Computed values

Q: What does r²SCAN give for Nb2WMn intermetallic [Fm-3m]?
A: The states at the Fermi level is 0.61 per eV per atom.

Q: What does r2SCAN + SOC give for potassium magnesium hydride (K2MgH4) [I4/mmm]?
A: The valence spin splitting is 0.00 meV, the valence spin splitting coefficient α is 0.00 eV Å, the conduction spin splitting is 0.00 meV and the conduction spin splitting coefficient α is 0.00 eV Å.

Q: What does r2SCAN+rVV10 give for C18H12O4S4 [P-1]?
A: The energy above hull is 232 meV/atom, the cohesive energy is 5.15 eV/atom and the density is 1.73 g/cm³.

Task: estimate the r²SCAN result for indium sulfide (In2S3) [R-3].
Answer: mean Bader basin volume (In) 15.3 Å³ and mean Bader basin volume (S) 28.2 Å³

Task: estimate the r²SCAN result for the 193Ir Mössbauer spectrum of La2IrSn3 intermetallic [Cm].
Answer: isomer shift against Ir metal (Ir) -0.03 mm/s

Q: What does r²SCAN give for CuAg6Au12 [R-3]?
A: The resistivity times mean free path along worst axis is 11.8 ×10⁻¹⁶ Ω m².

Task: estimate the r2SCAN+rVV10 result for ordered SiSe1.5S0.5 [Cm].
Answer: energy above hull 17 meV/atom, cohesive energy 4.02 eV/atom and density 3.31 g/cm³

Q: What does r2SCAN+rVV10 give for RbAtCl4 [I4/mcm]?
A: The electron effective mass is 1.40 electron masses.